When a pair made of a Ga substitutional on Al and a N vacancy in w-aluminum nitride (charge 0, spin 1/2, about C1 symmetry, nucleus: N with 4 Al at 1.88 to 1.90 Å, 4.79 Å from the atom with the most spin) is calculated with HSE06 hybrid DFT, the principal ¹⁴N hyperfine value (smallest in size) is 15.1 MHz, the principal ¹⁴N hyperfine value (middle in size) is 15.2 MHz, the principal ¹⁴N hyperfine value (largest in size) is 20.4 MHz and the core-polarization part of the isotropic ¹⁴N hyperfine coupling is -1.39 MHz.
When a Pt substitutional on Si in β-silicon carbide (3C polytype, charge +1, spin 1/2, about C1 symmetry, nucleus: C with 3 Si at 1.86 to 1.91 Å and 1 Pt at 2.02 Å, 2.02 Å from the atom with the most spin) is calculated with DD-PBE0 on HSE06 geometries, the isotropic ¹³C hyperfine coupling a is 11.5 MHz, the axial ¹³C hyperfine coupling b (A∥ = a + 2b) is 12.0 MHz and the net spin on the atom (in its Voronoi cell) is 0.118 electrons.